First-principles data

Crystal; System; Method; Remark; A_iso(²⁹Si) [MHz]; b(²⁹Si) (A∥ = a + 2b) [MHz]
silicon; Ge_i, charge +1, spin 1/2, about C3v symmetry, nucleus: Si with 4 Si at 2.38 to 2.40 Å and 1 Ge at 2.71 Å, 2.71 Å from the atom with the most spin; PBEsol on HSE06 geometries; "this charge is never the stable one; probably depends on the cell's size; the isotropic part lacks core polarization"; -116; 0.18